Computed values

crystal	system	functional	remark	reaction energy to form it from the gases CH₄, H₂O and H₂ [eV]
HCO adsorbed on Ru(0001) precovered with 2.9 CH2CHCH2 per nm²	1.02 nm² cell	rev-vdW-DF2	this method missed its lab check on clean surfaces; an adsorbed state may be short-lived	1.05